HSE06 run on aluminum nitride, S_N-v_Al complex, charge 0, spin 1, about Cs symmetry, nucleus: Al with 4 N at 1.88 to 1.89 Å, 1.89 Å from the atom with the most spin, mean of 2 alike finished: quadrupole coupling constant C_Q(²⁷Al) = 4.35 MHz, EFG asymmetry parameter η = 0.23, integrated spin magnetization in the atom's Voronoi volume = 0.003 electrons, PAW-sphere s spin population of the atom = -0.003 electrons, N_p↑ − N_p↓ in the atom's PAW sphere = -0.004 electrons, d-projected spin magnetization within the atom's PAW sphere = 0.004 electrons
r2SCAN on r2SCAN+rVV10 geometries run on hydroxylated monoclinic ZrO2(-111), with 4.5 bridging OH per nm², Cl atom (bonded to Si, and to Zr of the surface; one of 2 alike) of intact adsorbed SiHCl3, coverage 0.75 per nm² (remark: at best metastable, as a reacted form is lower; a bond of the surface opens) finished: atoms-in-molecules (AIM) charge on Cl in the ground state = -0.71 e, atoms-in-molecules (AIM) charge on Cl with the core vacancy present and its charge counted = 0.01 e, extra electrons in the adsorbate's Bader volumes with the core hole relative to the ground state (overestimate of charge transfer) = 0.22
LAK on r2SCAN geometries run on amorphous In-Ga-Zn oxide (In:Ga:Zn = 1:4:1), O atom (bonded to 1 In, 1 Ga and 1 Zn; 2.57 Å from the defect) at an O vacancy holding two H (charge 0; as two H on metals; the missing O was bonded to 1 In, 1 Ga and 1 Zn; nearest metals Ga at 1.7 Å, Zn at 2.1 Å, In at 2.3 Å, Ga at 3.3 Å and Ga at 3.7 Å) (remark: such values missed their lab check; a learned potential made the glass; the sign means little, as η is near 1) finished: ¹⁷O QCC (C_Q) = -3.93 MHz
optB88-vdW//rev-vdW-DF2 run on elementary step CH3CH2I* ⟶ CH3CHI* + H* on a Ru(0001) surface precovered with 1,5-cyclooctadiene at 1.3 nm⁻², 1.59 nm² cell, cod: 1,5-cyclooctadiene (remark: the same calculation in rev-vdW-DF2 missed its lab check on clean surfaces' barriers; a lower path, on which other bonds change too, may exist; a reactant or product has no intact minimum; the clean surface's cell may differ in width; the clean surface's value is doubtful; further bonds break past the saddle) finished: transition-state energy relative to that on the clean surface, both referenced to the gas phase = 0.91 eV
r2SCAN with semicore states run on amorphous In-Ga oxide (In:Ga = 1:1), Ga atom (bonded to 4 O at 1.77 to 1.90 Å), defect-free, quenched sample 5 (remark: such values missed their lab check; a learned potential made the glass) finished: ⁷¹Ga quadrupolar coupling constant C_Q = 27.0 MHz
DD-PBE0 run on one F atom replacing one O atom in amorphous In-Ga-Zn oxide (In:Ga:Zn atomic ratio 2:1:3), at an O position whose bonds measured 1.85 and 2.10 Å to Zn and 2.15 Å to In before the defect was introduced (remark: a learned potential made the glass; not checked against measurements; one site in one model) finished: Fermi level, counted upwards from the conduction band minimum, at which the ion takes two electrons and parts into a neutral O vacancy and a distant ion (charge +1) = 0.44 eV
r2SCAN on HSE06 geometries run on wurtzite ZnO (space group P63mc), Mo on Zn's site, charge +2, spin 1, about C3v symmetry finished: total spin population on the Mo atoms = 1.59 electrons, total spin population on the O atoms = 0.34 electrons, total spin population on the Zn atoms = 0.07 electrons
HSE06 run on hexagonal boron nitride, C_N-Mg_B complex, experimental lattice parameters, q = +1, S = 1/2, approximately Cs symmetry finished: total spin population on the B atoms = 0.02 electrons, total spin population on the C atoms = -0.10 electrons, total spin population on the Mg atoms = 0.01 electrons, total spin population on the N atoms = 1.08 electrons
r2SCAN with semicore states run on a-InZnO (In:Zn = 2:1), 48 In atoms, non-defective cell, melt-quench realization 6 (remark: such values missed their lab check, which had only other elements; a learned potential made the glass) finished: average magnitude of the ¹¹⁵In quadrupole coupling constant C_Q over all In atoms = 200 MHz, ¹¹⁵In QCC C_Q (mean magnitude over the 18 atoms with an oxygen coordination number of 5) = 188 MHz, ¹¹⁵In QCC C_Q (mean magnitude over the 28 atoms with an oxygen coordination number of 6) = 208 MHz
r2SCAN+rVV10 run on α-cristobalite SiO2(101) surface with 4.9 single silanol groups/nm², reaction O-SnMe3* + H2O → O-SnMe2(OH)* + CH4 (co-reactant's ligand exchange; following O-H* + SnMe4 → O-SnMe3* + CH4; the grafted Sn is bonded to one O of the surface), slab area 1.63 nm² per cell finished: energy of the slab's highest occupied state with respect to vacuum prior to reaction = -6.98 eV, lowest unoccupied energy level of the starting slab with respect to vacuum = -1.23 eV, surface-normal dipole of the simulation cell at the TS minus that of the surface before reaction (positive outwards) = 0.05 e Å
r2SCAN+rVV10 run on clean (110) surface of tungsten, surface W atom (bonded to 10 W, and to O of the adsorbate; 0.1 Å above the adsorbate-free surface's top heavy atom; one of 2 alike) beside intact adsorbed CoCp(CO)2, 0.88 nm⁻² coverage (remark: at best metastable, as a reacted form is lower) finished: shortest W–W bond = 2.69 Å, max. W-W bond distance = 3.25 Å, bond length between surface W and adsorbate O = 2.31 Å
PBE0-D3(BJ)/SMD//B3LYP-D4 run on attack of the F⁻ ion on Si(SiH3)3–Br (a cluster mimicking halogen-etched silicon) with Si–Br bond cleavage under aqueous conditions, associative pathway, 6 additional explicit waters, etchant concentration 1 mol/L (remark: this method missed its lab check; the change with temperature is unreliable; rough, as its top isn't a saddle) finished: log10 k (Eyring, per bond, k in s⁻¹, 80 °C, 1 M etchant) = 6.8
r2SCAN ΔSCF on r2SCAN+rVV10 geometries run on bare GaAs(110), C atom (bonded to 3 H and N; one of 8 alike) of intact adsorbed Hf(NMe2)4, coverage 0.74 per nm² (remark: its lab check passed, but had no case like this) finished: C 1s binding energy (referenced to the vacuum level of the adsorbate-free surface, calibrated to one measured line) = 290.77 eV
optB88-vdW//rev-vdW-DF2 run on (CH3)3CNH2* → (CH3)3CNH* + H* on Mo(110) precovered with 3.6 PF3/nm², cell cross-section 1.12 nm^2 (remark: the same calculation in rev-vdW-DF2 missed its lab check on clean surfaces' barriers; any barrier to entering the layer is left out) finished: apparent activation energy relative to the gas-phase reactant = -0.93 eV
r2SCAN ΔSCF on r2SCAN+rVV10 geometries run on fluorinated monoclinic HfO2(-111), with 18.3 F per nm², B atom (bonded to 3 F, and to F of the surface) of intact adsorbed BF3, coverage 0.76 per nm² (remark: its lab check passed, but had no case like this; the surface is metastable, as it has a lower form; a bond of the surface opens) finished: B 1s binding energy (referenced to the vacuum level of the adsorbate-free surface, calibrated to one measured line) = 201.57 eV
r2SCAN+rVV10 run on β-ZrF4 (-111) surface, ligand transfer F* + SiCl2(CH3)2 → Cl* + SiFCl(CH3)2, which hands Cl to a top Zr atom (originally bonded to 6 F), 1.80 nm^2 surface supercell finished: Cl-Zr separation at the saddle point (bond formed in the reaction) = 2.50 Å, Si-F separation at the saddle point (bond formed in the reaction) = 1.83 Å, silicon-chlorine distance in the transition-state geometry, for the bond that breaks = 2.55 Å, fluorine-zirconium distance in the transition-state geometry, for the bond that breaks = 2.12 Å, minimum possible magnitude of the TS imaginary frequency = 114 cm⁻¹